crystal, space group, case, method, remark, result
VWN2, Imm2, "(100) surface, 5.6 Å film", r2SCAN+SOC, -, density of states within about 0.2 eV of the Fermi level 0.645 states/eV per atom
(100) LaFeSi surface, "P4/nmm, no. 129", t_film = 16.2 Å, DFT (PBE), doubtful, density of states within about 0.2 eV of the Fermi level 1.118 states/eV per atom
Ag2Al3, -, "film with its surfaces parallel to the (001) planes, approximately 10 Å thick, indexed in the ordered unit cell, with Sn on the outermost Al sites", revPBE, -, density of states within about 0.2 eV of the Fermi level 0.331 states/eV per atom
PdNi, R-3m, "(11-20) surface, 9.3 Å film", DFT (PBEsol), -, density of states within about 0.2 eV of the Fermi level 1.620 states/eV per atom; spin polarisation near the Fermi level -82.18 %; largest spin moment on one atom 0.882 μB
δ-AuSn, P63/mmc, "(10-10) surface, 11.3 Å film", DFT (PBE), -, density of states within about 0.2 eV of the Fermi level 0.492 states/eV per atom
inverse Heusler Mn2RuSi, -, -, DFT (r2SCAN), doubtful, density of states within about 0.2 eV of the Fermi level 0.331 states/eV per atom; mean Fermi velocity 2.461 10⁵ m/s; spin polarisation near the Fermi level 99.19 %; largest spin moment on one atom 3.157 μB
(100) Ni2InSb surface, "Pmn2_1, no. 31", t_film = 7.6 Å, RPBE, -, density of states within about 0.2 eV of the Fermi level 0.626 states/eV per atom
(001) ZrTi4N5 surface, "Immm, no. 71", t_film = 15.1 Å, DFT (PBEsol), -, density of states within about 0.2 eV of the Fermi level 0.434 states/eV per atom
LaIn3, Pm-3m, "(111) surface, 8.3 Å film", vdW-DF-C09, -, density of states within about 0.2 eV of the Fermi level 0.942 states/eV per atom
PtNiGeSi, "P2_1/m, no. 11", -, DFT (PBEsol), -, density of states within about 0.2 eV of the Fermi level 0.371 states/eV per atom
(111) Pr surface, "Fm-3m, no. 225", t_film = 5.2 Å, DFT (PBEsol), -, density of states within about 0.2 eV of the Fermi level 6.800 states/eV per atom; spin polarisation near the Fermi level 79.07 %; largest spin moment on one atom 2.057 μB
(010) Ti3MoN2 surface, "Imm2, no. 44", t_film = 8.3 Å, optB86b-vdW, -, density of states within about 0.2 eV of the Fermi level 0.880 states/eV per atom